Calculated properties

Task: estimate the CCSD(T) with measured sublimation enthalpies and rev-vdW-DF2's formation energy of the solid result for the reaction Nb(CH3O)5(g) + 2 SiH2I2(g) → NbSi2(s) + 5 HCHO(g) + 5/2 H2(g) + 4 HI(g).
Answer: change in enthalpy on reaction, ΔH, at 298 K 8.02 eV

Task: estimate the r²SCAN result for W on Hf's site next to interstitial H in HfZrO4 [Pc] (net spin 0 μB at charge +3 and 1 μB at charge +2) (remark: the pair isn't bound at some charges; such values missed their lab check).
Answer: photoluminescence linewidth at 0 K for recombination of a conduction-band electron with the defect in charge state +3 0.49 eV